Simulation summary

compound; case; theory; deformation energy of the surface [eV]; deformation energy of the adsorbate [eV]; interaction energy of the deformed adsorbate and surface [eV]; nonlocal dispersion term of the adsorption energy [eV]
(1,5-cyclooctadiene)dimethylplatinum adsorbed on α-cristobalite SiO2(101) with 4.9 single silanols per nm²; coverage 0.61 per nm², intact; r2SCAN+rVV10; 0.20; 0.03; -1.18; -0.45